## monoclinic Au3GaSn (P21/m, #11), (0 1 0) face, film thickness 8.4 Å
DFT-HSE06 results
work function: 4.63 eV